DFT results

[r2SCAN] PdPtBi2 in P-3m1: imaginary part of the interband dielectric function at 0.5 eV = 60, imaginary part of the interband dielectric function at 0.75 eV = 49, imaginary part of the interband dielectric function at 1 eV = 41, imaginary part of the interband dielectric function at 1.25 eV = 30, imaginary part of the interband dielectric function at 1.5 eV = 30, imaginary part of the interband dielectric function at 2 eV = 16
[r2SCAN+U shifted to the HSE06 gap] Mg14 Mn1 O16 Ti1 in Pmmm, No. 47: a-axis refractive index at 589 nm = 1.82, n_b(589 nm) = 1.87, n (E ∥ c, λ = 589 nm) = 1.79
[r2SCAN] Ir1 Mg2 Ru1 Sn4 in Amm2, No. 38: Sn 5p orbital occupancy per atom = 2.9, occupied Sn 5p band centre relative to E_F = -3.57 eV
[r2SCAN+U] Al1 F6 Fe1 in P-31c, No. 163: bulk modulus B_0 = 60 GPa
[r2SCAN+rVV10] La2YTe4 in Imma: imaginary part of the interband dielectric function at 3 eV = 5.3, imaginary part of the interband dielectric function at 5 eV = 8.9
[r2SCAN] Nb6 Ta1 Zn1 in Pm-3, No. 200: bulk modulus B_0 = 174 GPa
[r2SCAN+rVV10] C7H5BrCl2O2 in P-1, No. 2: C 2p orbital occupancy per atom = 2.6, C 2p-band center vs. VBM (occupied states) = -5.75 eV, H 1s orbital occupancy per atom = 0.6, H 1s-band center vs. VBM (occupied states) = -6.14 eV, O 2p orbital occupancy per atom = 4.4, O 2p-band center vs. VBM (occupied states) = -5.32 eV
[HSE06] H5 La1 Ru1 in Immm, No. 71: calculated direct band gap = 2.13 eV, calculated band gap including spin-orbit coupling = 1.55 eV
[r2SCAN+U] K3 Mo1 O8 Sc3 in C2/m, No. 12: heat of formation = -2.91 eV/atom
[r2SCAN] Au1 In2 Ti3 in P4/mmm, No. 123: reflectance at a wavelength of 450 nm = 49 %, reflectance at a wavelength of 550 nm = 46 %, reflectance at a wavelength of 633 nm = 50 %, reflectance at a wavelength of 650 nm = 51 %
[r2SCAN shifted to the HSE06 gap] Hf1 O7 Si2 Sn1 in C2, No. 5: RI (long-wavelength limit) = 1.93, electronic dielectric constant = 3.74, refractive index at a wavelength of 589 nm = 1.98, double refraction at long wavelengths = 0.074, double refraction for 589 nm light = 0.082, Abbe no. = 29
[r2SCAN] In1 Ni2 Sm2 in Cmmm, No. 65: DOS at the Fermi level = 0.56 per eV per atom